Al4Sb3P (space group Amm2), Imm2 order
functional: PBEsol
cell volume per atom: 26.9 Å³ per atom

InBPAs (space group Pmm2, No. 25)
functional: PET-OMAD-S (machine-learned potential)
elastic-constant Debye temperature T<sub>D</sub>: 349.4 K

LiPO3 (space group R3m)
functional: SevenNet-l3i5+D3(BJ) (machine-learned potential)
lowest zone-center optical phonon frequency (negative if imaginary): -72.49 cm-1

Mn<sub>2</sub>P<sub>2</sub>S<sub>3</sub>Se<sub>3</sub> (space group Cm, No. 8), under biaxial strain of -1.5% in the (001) plane, other dimensions fixed
functional: PBE0
magnetic moment per atom: 0.00 μ_B/atom